Simulation summary

With hybrid DFT (HSE06), we obtain for a silicon vacancy near the interface of SiO2 with the two polar faces of 4H-SiC in model 4 (1.3 Å into the 4H-SiC from interface 2, the C face, (000-1), of 4H-SiC against SiO2, at a site bonded to 4 C) (remark: one site in one model; a metastable level; the defect moves or rebonds away from this site; includes a wider rearrangement of the stack; its rebonding leaves an atom further out short of a bond; not converged with the cell's size; this method missed its lab check) a trap energy ET − EV for the +1/0 transition, with EV of 4H-SiC of 2.58 eV, a +1/0 defect level measured down from the conduction-band bottom of 4H-SiC of 0.55 eV, a (+1/0) charge transition level above the VBM of amorphous SiO2 of 5.08 eV and a thermodynamic transition level (+1/0), energy below the conduction band minimum of amorphous SiO2 of 2.39 eV.